First-principles data

Within r²SCAN+D3(BJ), the (11-20) surface of BaSrO2 in P-6m2 (9.1 Å film) is found to have an electron affinity of 0.87 eV.